DFT results

4H-carborundum (P6₃mc, #186), Ga–Sc complex (Ga_Si–Sc_Si), ground-state configuration in each charge state | HSE06 (remark: the pair may not be bound; not checked against measurements) | E_f(strained) − E_f(unstrained) for q = -2 at EF = E_VBM, hydrostatic ΔV/V0 = -1.5%: 323 meV | E_f(strained) − E_f(unstrained) for q = -2 at EF = E_VBM, hydrostatic ΔV/V0 = +1.5%: -318 meV | change in defect formation energy at -2% biaxial strain in the (001) plane for charge state -2, with the Fermi level at the VBM: 716 meV | change in defect formation energy at +2% biaxial strain in the (001) plane for charge state -2, with the Fermi level at the VBM: -1075 meV | E_form(ε = -1%) − E_form(ε = 0), uniaxial σ ∥ [100], q = -2, EF = EV, lowest-energy orientation: 34 meV | E_form(ε = +1%) − E_form(ε = 0), uniaxial σ ∥ [100], q = -2, EF = EV, lowest-energy orientation: -255 meV
zinc blende gallium monophosphide (F-43m, #216), Y-for-Ga substitution (Y_Ga), ground-state configuration in each charge state | HSE06 (remark: not checked against measurements) | formation energy change ΔE_form of the defect in charge state 0 for a -1.5% hydrostatic change in cell volume: 162 meV | formation energy change ΔE_form of the defect in charge state 0 for a +1.5% hydrostatic change in cell volume: -158 meV | formation enthalpy change of the defect in charge state 0 with -2% equibiaxial strain in the (001) plane: 227 meV | formation enthalpy change of the defect in charge state 0 with +2% equibiaxial strain in the (001) plane: -257 meV | change in defect formation energy at -1% strain under uniaxial stress along [110], charge state 0: 56 meV | change in defect formation energy at +1% strain under uniaxial stress along [110], charge state 0: -63 meV
monoclinic HfO2 (P21/c), S on O's site next to interstitial H, in its lowest form at each charge | HSE06 (remark: not checked against measurements) | E_f(strained) − E_f(unstrained) for q = -1 at EF = E_VBM, hydrostatic ΔV/V0 = -1.5%: 133 meV | E_f(strained) − E_f(unstrained) for q = -1 at EF = E_VBM, hydrostatic ΔV/V0 = +1.5%: -116 meV | change in defect formation energy at -2% biaxial strain in the (001) plane for charge state -1, with the Fermi level at the VBM: 667 meV | change in defect formation energy at +2% biaxial strain in the (001) plane for charge state -1, with the Fermi level at the VBM: -598 meV | formation energy relative to the unstrained crystal at -1% strain under [100] uniaxial stress, charge -1, Fermi energy at the valence band edge: 89 meV | formation energy relative to the unstrained crystal at +1% strain under [100] uniaxial stress, charge -1, Fermi energy at the valence band edge: -95 meV
rutile tin(IV) oxide (P4₂/mnm, #136), Fe-for-Sn substitution (Fe_Sn), ground-state configuration in each charge state | HSE06 (remark: the supercell may bias an open shell's anisotropy; not checked against measurements) | E_f(strained) − E_f(unstrained) for q = -1 at EF = E_VBM, hydrostatic ΔV/V0 = -1.5%: -41 meV | E_f(strained) − E_f(unstrained) for q = -1 at EF = E_VBM, hydrostatic ΔV/V0 = +1.5%: 35 meV | change in defect formation energy at -2% biaxial strain in the (001) plane for charge state -1, with the Fermi level at the VBM: -33 meV | change in defect formation energy at +2% biaxial strain in the (001) plane for charge state -1, with the Fermi level at the VBM: 8 meV | formation energy relative to the unstrained crystal at -1% strain under [100] uniaxial stress, charge -1, Fermi energy at the valence band edge: 0 meV | formation energy relative to the unstrained crystal at +1% strain under [100] uniaxial stress, charge -1, Fermi energy at the valence band edge: 4 meV
C (Fd-3m), Si on C's site next to interstitial C, in its lowest form at each charge | HSE06 | E_f(strained) − E_f(unstrained) for q = +1 at EF = E_VBM, hydrostatic ΔV/V0 = -1.5%: 844 meV | E_f(strained) − E_f(unstrained) for q = +1 at EF = E_VBM, hydrostatic ΔV/V0 = +1.5%: -823 meV | change in defect formation energy at -2% biaxial strain in the (001) plane, most favorable orientation, charge state +1, Fermi level at the VBM: 1466 meV | change in defect formation energy at +2% biaxial strain in the (001) plane, most favorable orientation, charge state +1, Fermi level at the VBM: -2083 meV | E_form(ε = -1%) − E_form(ε = 0), uniaxial σ ∥ [110], q = +1, EF = EV, lowest-energy orientation: 327 meV | E_form(ε = +1%) − E_form(ε = 0), uniaxial σ ∥ [110], q = +1, EF = EV, lowest-energy orientation: -552 meV
β-Si3N4 (P63/m), B on Si's site next to Mg on Si's site, in its lowest form at each charge | HSE06 (remark: the pair may not be bound; not checked against measurements) | E_f(strained) − E_f(unstrained) for q = -3 at EF = E_VBM, hydrostatic ΔV/V0 = -1.5%: 91 meV | E_f(strained) − E_f(unstrained) for q = -3 at EF = E_VBM, hydrostatic ΔV/V0 = +1.5%: -103 meV | change in defect formation energy at -2% biaxial strain in the (001) plane for charge state -3, with the Fermi level at the VBM: 55 meV | E_form(ε = -1%) − E_form(ε = 0), uniaxial σ ∥ [100], q = -3, EF = EV, lowest-energy orientation: -30 meV | E_form(ε = +1%) − E_form(ε = 0), uniaxial σ ∥ [100], q = -3, EF = EV, lowest-energy orientation: -78 meV
HfZrO₄ (hafnium zirconate) (Pc, #7), Mg–vacancy complex (Mg_Hf–Va_O), ordered alloy, lowest-energy configuration for each charge state | HSE06 (remark: not checked against measurements) | formation energy change ΔE_form of the defect in charge state 0 for a -1.5% hydrostatic change in cell volume: -1 meV | formation energy change ΔE_form of the defect in charge state 0 for a +1.5% hydrostatic change in cell volume: -15 meV | formation enthalpy change of the defect in charge state 0 with -2% equibiaxial strain in the (001) plane: -185 meV | formation enthalpy change of the defect in charge state 0 with +2% equibiaxial strain in the (001) plane: 34 meV | change in defect formation energy at -1% strain under uniaxial stress along [100], charge state 0: -40 meV | change in defect formation energy at +1% strain under uniaxial stress along [100], charge state 0: 25 meV
zinc-blende AlAs (F-43m), Be on Al's site, in its lowest form at each charge | HSE06 (remark: not checked against measurements) | E_f(strained) − E_f(unstrained) for q = -1 at EF = E_VBM, hydrostatic ΔV/V0 = -1.5%: -82 meV | E_f(strained) − E_f(unstrained) for q = -1 at EF = E_VBM, hydrostatic ΔV/V0 = +1.5%: 76 meV | change in defect formation energy at -2% biaxial strain in the (001) plane for charge state -1, with the Fermi level at the VBM: -189 meV | change in defect formation energy at +2% biaxial strain in the (001) plane for charge state -1, with the Fermi level at the VBM: -21 meV | formation energy relative to the unstrained crystal at -1% strain under [110] uniaxial stress, charge -1, Fermi energy at the valence band edge: -89 meV | formation energy relative to the unstrained crystal at +1% strain under [110] uniaxial stress, charge -1, Fermi energy at the valence band edge: -5 meV
α-gallium mononitride, Sn–N complex (Sn_Ga–Nᵢ), ground-state configuration in each charge state | HSE06 (remark: the pair may not be bound; not checked against measurements) | E_f(strained) − E_f(unstrained) for q = +2 at EF = E_VBM, hydrostatic ΔV/V0 = -1.5%: 377 meV | E_f(strained) − E_f(unstrained) for q = +2 at EF = E_VBM, hydrostatic ΔV/V0 = +1.5%: -365 meV | change in defect formation energy at -2% biaxial strain in the (001) plane for charge state +2, with the Fermi level at the VBM: 1012 meV | change in defect formation energy at +2% biaxial strain in the (001) plane for charge state +2, with the Fermi level at the VBM: -694 meV | E_form(ε = -1%) − E_form(ε = 0), uniaxial σ ∥ [100], q = +2, EF = EV, lowest-energy orientation: 193 meV | E_form(ε = +1%) − E_form(ε = 0), uniaxial σ ∥ [100], q = +2, EF = EV, lowest-energy orientation: -120 meV
ZB gallium monoarsenide, Ga–O complex (Ga_As–O_As), ground-state configuration in each charge state | HSE06 | E_f(strained) − E_f(unstrained) for q = -1 at EF = E_VBM, hydrostatic ΔV/V0 = -1.5%: -79 meV | E_f(strained) − E_f(unstrained) for q = -1 at EF = E_VBM, hydrostatic ΔV/V0 = +1.5%: 68 meV | change in defect formation energy at -2% biaxial strain in the (001) plane, most favorable orientation, charge state -1, Fermi level at the VBM: -297 meV | change in defect formation energy at +2% biaxial strain in the (001) plane, most favorable orientation, charge state -1, Fermi level at the VBM: -88 meV | E_form(ε = -1%) − E_form(ε = 0), uniaxial σ ∥ [110], q = -1, EF = EV, lowest-energy orientation: -124 meV | E_form(ε = +1%) − E_form(ε = 0), uniaxial σ ∥ [110], q = -1, EF = EV, lowest-energy orientation: -58 meV
α-Al2O3 (R-3c), La on Al's site, in its lowest form at each charge | HSE06 (remark: the supercell may bias an open shell's anisotropy; not checked against measurements) | E_f(strained) − E_f(unstrained) for q = +1 at EF = E_VBM, hydrostatic ΔV/V0 = -1.5%: 452 meV | E_f(strained) − E_f(unstrained) for q = +1 at EF = E_VBM, hydrostatic ΔV/V0 = +1.5%: -444 meV | change in defect formation energy at -2% biaxial strain in the (001) plane for charge state +1, with the Fermi level at the VBM: 1228 meV | change in defect formation energy at +2% biaxial strain in the (001) plane for charge state +1, with the Fermi level at the VBM: -948 meV | E_form(ε = -1%) − E_form(ε = 0), uniaxial σ ∥ [100], q = +1, EF = EV, lowest-energy orientation: 187 meV | E_form(ε = +1%) − E_form(ε = 0), uniaxial σ ∥ [100], q = +1, EF = EV, lowest-energy orientation: -202 meV
CuAu-I ordered InGaAs₂ (P-4m2, #115), S–vacancy complex (S_As–Va_In), ordered alloy, lowest-energy configuration for each charge state | HSE06 (remark: the spin is unsure; not checked against measurements) | formation energy change ΔE_form of the defect in charge state 0 for a -1.5% hydrostatic change in cell volume: -142 meV | formation energy change ΔE_form of the defect in charge state 0 for a +1.5% hydrostatic change in cell volume: 118 meV | formation enthalpy change of the defect in charge state 0 with -2% equibiaxial strain in the (001) plane: -384 meV | formation enthalpy change of the defect in charge state 0 with +2% equibiaxial strain in the (001) plane: 259 meV | strain-induced shift in formation energy for the lowest-energy defect orientation, uniaxial stress along tetragonal [100], -1% strain, q = 0: -119 meV | strain-induced shift in formation energy for the lowest-energy defect orientation, uniaxial stress along tetragonal [100], +1% strain, q = 0: 39 meV
argutite (germanium(IV) oxide), vanadium-for-Ge substitution, ground-state configuration in each charge state | HSE06 (remark: the supercell may bias an open shell's anisotropy; not checked against measurements) | formation energy change ΔE_form of the defect in charge state 0 for a -1.5% hydrostatic change in cell volume: 28 meV | formation energy change ΔE_form of the defect in charge state 0 for a +1.5% hydrostatic change in cell volume: -25 meV | formation enthalpy change of the defect in charge state 0 with -2% equibiaxial strain in the (001) plane: 7 meV | formation enthalpy change of the defect in charge state 0 with +2% equibiaxial strain in the (001) plane: 14 meV | change in defect formation energy at -1% strain under uniaxial stress along [100], charge state 0: 0 meV | change in defect formation energy at +1% strain under uniaxial stress along [100], charge state 0: 1 meV
bcc elemental iron (Im-3m, #229), substitutional Ir (Ir_Fe) | RPBE (remark: this method missed its lab check) | ΔE^f (hydrostatic, ΔV/V0 = -1.5%): 114 meV | ΔE^f (hydrostatic, ΔV/V0 = +1.5%): -108 meV | ΔEf at -2% biaxial strain in the (110) plane: 196 meV | ΔEf at +2% biaxial strain in the (110) plane: -137 meV | ΔEf at -1% strain under uniaxial stress along [100]: 23 meV | ΔEf at +1% strain under uniaxial stress along [100]: -22 meV
beta-gallium sesquioxide (C2/m, #12), Be–Ti complex (Be_Ga–Ti_Ga), ground-state configuration in each charge state | HSE06 (remark: the supercell may bias an open shell's anisotropy; not checked against measurements) | E_f(strained) − E_f(unstrained) for q = +1 at EF = E_VBM, hydrostatic ΔV/V0 = -1.5%: -97 meV | E_f(strained) − E_f(unstrained) for q = +1 at EF = E_VBM, hydrostatic ΔV/V0 = +1.5%: 90 meV | change in defect formation energy at -2% biaxial strain in the (001) plane for charge state +1, with the Fermi level at the VBM: -263 meV | change in defect formation energy at +2% biaxial strain in the (001) plane for charge state +1, with the Fermi level at the VBM: 337 meV | formation energy relative to the unstrained crystal at -1% strain under [100] uniaxial stress, charge +1, Fermi energy at the valence band edge: -37 meV | formation energy relative to the unstrained crystal at +1% strain under [100] uniaxial stress, charge +1, Fermi energy at the valence band edge: 40 meV
bixbyite diindium trioxide, Al–Mo complex (Al_In–Mo_In), ground-state configuration in each charge state | HSE06 (remark: not checked against measurements) | E_f(strained) − E_f(unstrained) for q = +3 at EF = E_VBM, hydrostatic ΔV/V0 = -1.5%: -159 meV | E_f(strained) − E_f(unstrained) for q = +3 at EF = E_VBM, hydrostatic ΔV/V0 = +1.5%: 138 meV | change in defect formation energy at -2% biaxial strain in the (001) plane, most favorable orientation, charge state +3, Fermi level at the VBM: -161 meV | change in defect formation energy at +2% biaxial strain in the (001) plane, most favorable orientation, charge state +3, Fermi level at the VBM: 211 meV | E_form(ε = -1%) − E_form(ε = 0), uniaxial σ ∥ [110], q = +3, EF = EV, lowest-energy orientation: -60 meV | E_form(ε = +1%) − E_form(ε = 0), uniaxial σ ∥ [110], q = +3, EF = EV, lowest-energy orientation: 12 meV